Simulation summary

Experiment gives SnTa2O6 (C2/c) a refractive index of 2.418 (at 589 nm, middle principal value). We ran r2SCANh, of the electrons alone, at long wavelengths on thoreaulite (SnTa2O6) and found that its birefringence magnitude is 0.171 and its RI is 2.300.

We ran r2SCAN0, of the electrons alone, at long wavelengths on monoclinic Ba2 K2 O6 Te1 [C2/c] and found that its birefringence magnitude is 0.061 and its RI is 1.741.

When orthorhombic Cs2 Li1 O4 Ta1 [Fddd] is calculated with r2SCANh, of the electrons alone, at long wavelengths, the birefringence magnitude is 0.054 and the RI is 1.625.

Experiment gives AlO(OH) (boehmite, Cmcm) a refractive index of 1.65 (at 589 nm). Experiment gives AlO(OH) (diaspore, Pnma) a size of the birefringence of 0.048 (at 589 nm, gamma minus alpha). When AlO(OH) [R3m] is calculated with r2SCAN, of the electrons alone, at long wavelengths, the birefringence magnitude is 0.065 and the RI is 1.672.

Measurements on Al1 B3 Ca1 O7 (johachidolite, Cmme) find a refractive index of 1.717 (at 589 nm, single value). When monoclinic Al1 B3 Ca1 O7 [Pc] is calculated with r2SCAN, of the electrons alone, at long wavelengths, the birefringence magnitude is 0.011 and the RI is 1.719.

When cubic Ca3 Cd1 O4 [Pm-3m] is calculated with r2SCAN, of the electrons alone, at long wavelengths, the birefringence magnitude is 0.000 and the RI is 2.015.

We ran r2SCAN, of the electrons alone, at long wavelengths on cubic barium zirconium oxide [Pm-3m] and found that its birefringence magnitude is 0.000 and its RI is 2.117.

In experiments on TiO2 (phase not stated), the refractive index is 2.7 (in the visible). In experiments on TiO2 (rutile, P42/mnm), the size of the birefringence is 0.287 (visible). When trigonal TiO2 (titanium(IV) oxide) [P-31m] is calculated with HSE06, of the electrons alone, at long wavelengths, the birefringence magnitude is 0.118 and the RI is 2.511.